Al4MgSr (P6/mmm), uniaxial strain ∥ [11-20]: -1%
functional: vdW-DF-cx
remark: doubtful: the k-mesh, or the interpolation on it, may be too coarse
volume: 22.3 Å³/atom

As6Ba3N8O6 (P-3)
functional: DFT-HSE06
energy of formation: -0.85 eV/atom

LaNiTi2 (P4/mmm)
functional: BEEF-vdW
energy of formation: 0.04 eV/atom

AlGaNP (P1), +2.25% uniaxial strain along [100]
functional: PET-MAD-S 1.6 (machine-learned potential)
volume: 15.4 Å³/atom

CuHf4Rh (P4/mmm)
functional: DFT-PBEsol
volume: 18.2 Å³/atom

Pb3S3SeSn (R3m)
functional: DFT-HSE06
calculated band gap: 0.53 eV

AgLu2Sn (Fm-3m)
functional: rev-vdW-DF2
remark: without LO-TO splitting
top optical phonon: 134 cm-1

Au3Co (P4/mmm)
functional: DFT-PBEsol
remark: not the ground state
density of states within about 0.2 eV of the Fermi level: 1.012 states/eV per atom
mean Fermi velocity: 3.168 10⁵ m/s
spin polarisation near the Fermi level: -67.75 %
shear modulus (Hill average): 37.10 GPa
Young's modulus (Hill average): 104.1 GPa
elastic constant C11: 243.3 GPa

ScAg5 (P4/mmm)
functional: DFT-HSE06
density of states within about 0.2 eV of the Fermi level: 0.358 states/eV per atom

monoclinic zirconium dioxide, uniaxial strain ∥ [010]: -1.2%
functional: DFT-r2SCAN
lowest optical phonon at the zone centre (negative if imaginary): 85.04 cm⁻¹
mean lattice thermal conductivity at 300 K: 10.43 W/(m K)
mean lattice thermal conductivity at 300 K with a single isotope of each element: 10.54 W/(m K)
measured: ZrO2 (monoclinic, P21/c): thermal conductivity 7.1 W/(m K) (ceramic, 298 K, undoped)

CsO8P2Rb2Sc (P-3m1)
functional: DFT-HSE06
remark: without LO-TO splitting
top optical phonon: 1145 cm-1

aluminum monotelluride (R3m), at 6 GPa
functional: PBEsol on HSE06 bands + SOC
electron mobility at 300 K (mean over directions): 151.3 cm²/(V s)
electron mobility at 300 K (in the basal plane): 150.2 cm²/(V s)
electron mobility at 300 K (along c): 153.6 cm²/(V s)
hole mobility at 300 K (mean over directions): 554.3 cm²/(V s)
hole mobility at 300 K (in the basal plane): 285.2 cm²/(V s)
hole mobility at 300 K (along c): 1093 cm²/(V s)